[HSE] Ga₄CN₂O (I-42m) (remark: doubtful: it includes the strain energy of another functional's geometry): ΔHf = -0.62 eV atom⁻¹
[GGA-PBEsol] SnGeO₄ (P-42₁m): ΔHf = -1.71 eV atom⁻¹
[DFT-LDA] Rb3TeH (Pm-3m): ΔHf = -0.86 eV atom⁻¹
[GGA-PBEsol] NbCo₂B₄ (Immm): ΔHf = -0.60 eV atom⁻¹
[HSE] Nb₃VSi₂C₂ (P3m1) (remark: doubtful: it includes the strain energy of another functional's geometry): ΔHf = -0.65 eV atom⁻¹
[DFT-LDA] scandium thiophosphate (ScPS₄) (P-1): ΔHf = -1.12 eV atom⁻¹
[DFT-LDA] Y₄ScAl₅ (P4/mmm) (remark: doubtful: it includes the strain energy of another functional's geometry): ΔHf = -0.46 eV atom⁻¹
[rSCAN] Nb₂VRh (P4/mmm) (remark: doubtful: it includes the strain energy of another functional's geometry): ΔHf = -0.24 eV atom⁻¹
[GGA-PBEsol] CaHfIrAl (F-43m): ΔHf = -0.45 eV atom⁻¹
[r²SCAN+rVV10] SrGa₂H₆ (R3m): ΔHf = -0.09 eV atom⁻¹
[GGA-PBEsol] Na₂POF₅ (Imm2): ΔHf = -2.58 eV atom⁻¹
[WC] Tl₃BiTe₄ (I4/mmm) (remark: doubtful: it includes the strain energy of another functional's geometry): ΔHf = -0.17 eV atom⁻¹